- the reaction SiI3N(C(CH3)(NCH3))(CH3)* → SiI2N(C(CH3)(NCH3))(CH3)* + I* on Si-terminated NiSi2(111): RPBE//rev-vdW-DF2 ETS relative to the gas-phase reactant 1.08 eV
- reaction Ru(tmm)(CO)3* → Ru(CH2C(CH)CH2)(CO)3* + H* on Ru(0001) precovered with 7.5 H per nm², 1.59 nm² cell, tmm: trimethylenemethane: optB88-vdW//rev-vdW-DF2 (remark: the same calculation in rev-vdW-DF2 missed its lab check on clean surfaces' barriers) ETS relative to the gas-phase reactant -2.59 eV, ΔEa,app (covered − clean), with gas-phase reference states 0.14 eV
- reaction Rh(acac)(cod)* → Rh(cyclo[CH2CH2CHCHCH2CHCHCH])(acac)* + H* on Rh(111) precovered with 1.3 acac per nm², 1.57 nm² cell, acac: acetylacetonate, cod: 1,5-cyclooctadiene: RPBE//rev-vdW-DF2 (remark: any barrier to entering the layer is left out) ETS relative to the gas-phase reactant 2.59 eV
- the reaction SiCl3F* → SiCl2F* + Cl* on Si-terminated NbSi2(10-12): RPBE//rev-vdW-DF2 ETS relative to the gas-phase reactant 0.95 eV